Computed values

With DFT (LDA), we obtain for Ba2GeHg in Fm-3m (on the lattice of Sr2HgGe) a N(E) within ~0.2 eV of EF of 0.163 states/eV per atom and an average vF of 4.120 10⁵ m/s.
Calculations on NiSn in P6/mmm with hybrid DFT (HSE06) yield a N(E) within ~0.2 eV of EF of 0.479 states/eV per atom.
With hybrid DFT (HSE06), we obtain for CdPSb3Si2Zn in P1 a volume per atom of 26.4 A^3/atom.
With DFT (LDA), we obtain for Ga2S4Te in C2/m a ΔHf of -0.54 eV/atom.